At the r²SCAN level, tetragonal MgAu₂ (space group I4/mmm) shows a theoretical band gap Eg of 0.0 eV.
At the DFT code (PBE-D4) level, Cd MOF-74 with Ni on 3 of six sites and H on its rings shows an E_bind(PH₃) of 92.0 kJ mol⁻¹, a ρ_calc of 1.33 g/cc, a largest included sphere Di of 11.6 Å and a pore-limiting diameter (PLD) of 10 Å.
At the r2SCAN+rVV10 level, the (401) facet of orthorhombic Li₈HgCd₃Cl₁₆ (space group Pmmm) shows a semilocal electron affinity χ = E_vac − EC of 3.59 eV and an E_vac − E_VBM (semilocal DFT) of 7.07 eV.
According to r2SCAN+rVV10, the (01-12) surface of YAlF6 (space group R-3) has a surface energy σ of 1.0 J/m2.
At the r2SCAN+rVV10 level, Sr2SnP2 (space group Pnma) shows a theoretical band gap Eg of 0.8 eV.
At the r²SCAN level, tetragonal CsLaRh₄Ge₄ (space group P4/mmm) shows a magnetic moment per atom of 0.0 μ_B/atom.
According to r2SCAN+rVV10, trigonal CdSb₂O₆ (space group P3̄1m) has a magnetic moment per atom of 0.0 μ_B/atom.
According to r2SCAN solubilities by mass action, with pair-diffusion equations, 30 nm P-doped Ge (2×10¹⁹ cm⁻³) on Ga-doped Ge (1×10¹⁷ cm⁻³), annealed at 550 °C for 4000 s has an active dopant concentration at the surface of 1.58 10¹⁹ cm⁻³.
At the r2SCAN+rVV10 level, the (111) facet of cubic NaAcTe₂ (space group Fm3̄m) shows a valence band maximum below the vacuum level of 4.5 eV.
At the the Bethe-Salpeter equation (on r2SCAN's bands) level, triclinic TaS₂I₂ (space group P1̄) shows a S1 exciton binding energy (BSE) of 0.409 eV, an energy difference ΔE between the first non-dark singlet state and the lowest singlet state of 295 meV and a singlet–triplet energy gap ΔEST of 145.9 meV.
According to r²SCAN, hexagonal perovskite Ba₅Nb₄O₁₅ has a crystal density of 6.24 g/cc, a ΔE vs. competing phases of -42 meV/atom and a crystal binding energy relative to isolated atoms of 6.48 eV/atom.
At the HSE06+D3 level, buetschliite (K₂Ca(CO₃)₂) shows an enthalpy of formation of -2.2 eV/atom.
According to r2SCAN+rVV10, cubic perovskite CsCaCl3 (space group Pm-3m) has a self-trapped hole (STH) binding energy of 0.97 eV, a single-particle level of the hole polaron measured from the VBM of 2.84 eV and a self-trapped hole (STH) migration energy of 0.25 eV.
At the r2SCAN+rVV10 level, PbFCl-type PbIF shows an enthalpy of formation of -1.7 eV/atom.
At the r²SCAN level, LiSi5BO12 (space group Cc) shows a magnetic moment per atom of 0.0 μ_B/atom.
At the r²SCAN level, Na2MoO4 (space group Cmcm) shows a crystal density of 3.29 g/cc, a ΔE vs. competing phases of 36 meV/atom and a crystal binding energy relative to isolated atoms of 4.94 eV/atom. Experimentally, Na2MoO4 (Fd-3m) has a density of 3.5 g/cm³.
At the VASP (LDA) level, a recoiling indium atom in −2.5%-strained InAs shows a threshold displacement energy (TDE) of 9.35 eV, an activation energy Ea for return to the lattice site of 0.579 eV and a pair relaxation volume ΔV_rel of -19.6 Å³.
According to r²SCAN, orthorhombic KNb₂O₄ (space group Pmm2) has a maximum magnetic moment on an individual atom of 0.09 μB, a spontaneous magnetization of 0.03 T, a magnitude of the spin polarisation of the Fermi-level density of states of 35 % and an E(lowest non-FM order) − E(FM) of 10 meV per magnetic atom.
At the GGA-PBE level, the (100) facet of cubic Laves phase ThRu₂ shows a surface energy σ of 1.7 J/m2.
At the r2SCAN+D4 level, sulvanite-type Cu₃TaTe₄ shows a mean atomic volume of 26 Å^3/atom.
According to r²SCAN, trigonal LiTa₂CS₂ (space group P3̄m1) has a magnetic moment per atom of 0.0 μ_B/atom.
At the r²SCAN level, rhombohedral ThNF (space group R3̄m) shows a mean atomic volume of 16 Å^3/atom.
According to r2SCAN+rVV10, orthorhombic Ba₃Ga₃SiH (space group Imm2) has a crystal density of 4.92 g/cc, a ΔE vs. competing phases of 91 meV/atom, a crystal binding energy relative to isolated atoms of 3.37 eV/atom and a density of states at the Fermi energy of 0.56 per eV per atom.
At the DFT code (LDA, charged gate) level, the Br–Si₃–H film carrying 4.5×10¹² extra electrons per square centimeter shows a Stark shift of Eg of 33 meV, an applied gate bias of 0.0995 V and a capacitance equivalent thickness of 1.55 nm.